## Ag₂CdSiTe₄(001) in I4̄2m
DFT-r2SCAN results
surface energy per unit area: 0.22 J m-2

## SrNdNi₂Ge₄(115) in Amm2, no spin
DFT-r2SCAN results
surface energy per unit area: 1.11 J m-2

## Pt₃Cd(110) in Pm3̄m
DFT-r2SCAN results
surface energy per unit area: 1.49 J m-2

## YMgAg in P-62m, (21-31) surface
DFT-r2SCAN results
surface energy per unit area: 1.11 J m-2

## Tl6SnBr8 in R-3, (10-11) surface
r2SCAN+rVV10 results
surface energy per unit area: 0.21 J m-2

## W₃MoSe₈(0001) in P6̄m2
r2SCAN+rVV10 results
surface energy per unit area: 0.20 J m-2

## HgHf₄N₃(0001) in P6₃/mmc
DFT-r2SCAN results
surface energy per unit area: 1.70 J m-2

## Cu11Ga3 in Amm2, (171) surface
DFT-r2SCAN results
surface energy per unit area: 1.45 J m-2

## (NO₂)₂(S₃O₁₀) in Cc, (100) face
r2SCAN+rVV10 results
surface energy per unit area: 0.13 J m-2

## CaAu₅(211) in F4̄3m
DFT-r2SCAN results
surface energy per unit area: 0.92 J m-2

## Sc₈Ni₂Ru(511̄) in C2/m, no spin
DFT-r2SCAN results
surface energy per unit area: 1.52 J m-2

## RbAlI₃(101̄) in P2₁/c
r2SCAN+rVV10 results
surface energy per unit area: 0.16 J m-2

## Pr₃Si₂S₈Cl(101) in C2/c
DFT-r2SCAN results
surface energy per unit area: 0.44 J m-2

## K₂MnV₂O₇(201) in P4̄2₁m
r2SCAN+U results
remark: perhaps lowered by a distortion
surface energy per unit area: 0.54 J m-2

## Pb₁₈ZrTiO₂₂(001) in I4
r2SCAN+rVV10 results
remark: may be polar
surface energy per unit area: 0.38 J m-2

## RbHgSbSe₃(111̄) in P2₁/c
r2SCAN+rVV10 results
surface energy per unit area: 0.34 J m-2